Simulation summary

According to r2SCAN+SOC, CuZr4Sc in P4/mmm, #123 has a formation energy of -0.04 eV/atom.